Calculated properties

free-standing (101) slab of tetragonal (P42/nmc) ZrO2 with 6 cation layers, indexed on a 3.6 × 3.6 × 5.2 Å cell, with 2 H2O taken up on each face, doped with 1 Ge for Zr per 45 Å² cell, dopants in the outermost cation layer by r2SCAN+rVV10 (remark: not checked against measurements) -> mean effective coordination number of Ge 5.5, mean bond length of Ge 1.897 Å, mean Bader charge of Ge 2.50 e, mean change in the bond vectors far from the dopants 0.01 Å